compound & symmetry & functional & calculated electronic band gap [eV] \\
\hline
CdZn2Se2S & Cmc21 & HSE06 hybrid DFT & 2.37 \\
Rb$_{2}$MoF$_{8}$ & Pnma, no. 62 & HSE06 hybrid DFT & 4.33 \\
strontiofluorite (strontium fluoride) & - & r2SCAN0 & 10.22 \\
HfBeBi & Cmcm, no. 63 & HSE06 hybrid DFT & 0.00 \\
Ba$_{12}$V$_{4}$O$_{19}$ & C2, no. 5 & r2SCAN meta-GGA & 0.00 \\
Na$_{5}$Y$_{4}$Si$_{4}$O$_{16}$F & I$\bar{4}$, no. 82 & HSE06 hybrid DFT & 6.70 \\
Ag2PbHgSe3S & Cm & HSE06 hybrid DFT & 0.00 \\
Bi$_{3}$Te$_{4}$ & P$\bar{3}$m1, no. 164 & rev-vdW-DF2 & 0.00 \\
PdTe$_{5}$ & P2/m, no. 10 & HSE06 hybrid DFT & 0.00 \\
Sc24Al40O95Te & P1 & HSE06 hybrid DFT & 3.69 \\
Ba16InAl31O64 & P1 & HSE06 hybrid DFT & 5.56 \\
Pb$_{2}$HgO$_{2}$I$_{2}$ & C2/m, no. 12 & HSE06 hybrid DFT & 2.66 \\